First-principles data

## one H2 molecule on free-standing graphene with a ten-atom hole (two fused rings) whose 8 rim atoms each carry one H
rev-vdW-DF2 on r2SCAN+rVV10 geometries results
remark: r2SCAN+rVV10 missed its lab check on the few such cases measured
physisorption binding energy E_b (negative for a bound state): -0.061 eV

## clean InAs(111)B-2×2, reaction GaCH3(g) → GaCH3* (adsorption of a growth species), 1.92 nm² cell
HSE06-D3(BJ)//r2SCAN+rVV10 results
remark: not checked against measurements; includes a rearrangement of the surface
adsorption energy E_ads (negative if bound): -2.00 eV